formula & system & functional & remark & Mo 3d5/2 binding energy (referenced to the Fermi level, calibrated to one measured line) [eV] & molybdenum 3d5/2 core-electron binding energy shift (ΔCEBE) from the same level in the substrate [eV] & initial-state component of the Mo 3d5/2 binding energy shift with respect to the substrate line [eV] & Mo 3d5/2 final-state shift vs. the substrate line [eV] \\
\hline
bare Mo(110) surface & surface Mo atom (bonded to H and 10 Mo; level with the adsorbate-free surface's top heavy atom; one of 2 alike) beside reacted SiH2(NHtBu)2 (split into C8H21N2Si (on Mo) and H (on Mo)), at a coverage of 0.65/nm² & r2SCAN ΔSCF on r2SCAN+rVV10 geometries & its lab check passed, but had no case like this; other products may be lower & 227.72 & -0.18 & -0.08 & -0.10 \\